Calculated properties

## amorphous oxide of In and Zn in the atomic ratio 2:1, O atom (bonded to 2 In and 1 Zn; 2.91 Å from the defect) at an O vacancy (charge 0; the missing O was bonded to 3 In and 1 Zn; nearest metals Zn at 1.8 Å, In at 1.8 Å, In at 2.5 Å, In at 2.7 Å and Zn at 3.8 Å)
r2SCAN results
remark: not checked against measurements; a learned potential made the glass; with the core hole its sign may differ
initial-state O 1s binding-energy shift (relative to its element's mean in the defect-free film): -0.53 eV
initial-state O 1s binding-energy shift (relative to the same atom without the defect): -0.12 eV

## hydroxylated bixbyite In2O3(111), with 3.4 bridging OH per nm², N atom (in C6H18N3Sn; bonded to 2 C and Sn, and to In of the surface; one of 2 alike) of the adsorbed product of the step O-H* + Sn(NMe2)4 → O-Sn(NMe2)3* + HNMe2, coverage 0.56 per nm²
r2SCAN on r2SCAN+rVV10 geometries results
remark: the product may have lower forms
Bader charge of N (ground state): -1.23 e
Bader charge of N (with the core hole, counting its charge): -1.18 e
adsorbate's gain of Bader electrons with the core hole (which overstates the charge transfer): 0.25

## gaseous Ru(OH)2(CO)3
ωB97X-D3(BJ) results
dipole moment: 3.42 D

## SiO2 (amorphous, free surface OH: 1.4 nm⁻²), etch step (*O)2SiF2 + HF(g) + H2O(g) → (*O)SiF3 + *OH + H2O(g) (HF breaking the Si-O back bond, with H2O as the proton's relay; once the site has reacted with 1 HF), central Si with r(Si–F) = 1.58, 1.58 Å and r(Si–O) = 1.59, 1.60 Å before reaction, scissile bond 1.60 Å, A_cell = 1.45 nm²
r2SCAN+rVV10 results
remark: this method missed its lab check on barriers; a higher saddle may lie on the way; one patch of a glass that a learned potential made; one site of one small amorphous model; the saddle covers only a later part of the step; the saddle may be that of another motion; the surface is metastable, as it has a lower form
activation barrier (from the adsorbed state): 0.46 eV
transition-state energy (relative to the separated reactants): -0.78 eV